Computed values

r2SCAN meta-GGA run on amorphous InGaZnO4 of low density (4.75 g/cm³), O atom (bonded to 2 In, 1 Ga and 1 Zn; to 2 In and 1 Ga without the defect; 3.32 Å from the defect) at an O vacancy (charge 0; the missing O was bonded to 2 In and 1 Ga; nearest metals In at 1.5 Å, Ga at 1.9 Å, Zn at 3.0 Å, In at 3.1 Å and Ga at 3.4 Å) (remark: such values missed their lab check; a learned potential made the glass; includes a lasting rearrangement of the glass) finished: quadrupole coupling C_Q of ¹⁷O = 3.48 MHz, field-gradient asymmetry η = 0.58